Calculated properties

At the DFT (r2SCAN) level, FePdAs (P21/m) shows a volume of 14.6 A^3/atom.
According to r²SCAN+rVV10, W2SiO6 (Cm) has a volume of 11.7 A^3/atom.
At the r²SCAN+rVV10 level, CdSrCs₂I₆ (I4/m) shows a volume of 45.0 A^3/atom.
At the DFT (r2SCAN) level, MoCo3Ni3 (P4mm) shows a volume of 11.3 A^3/atom.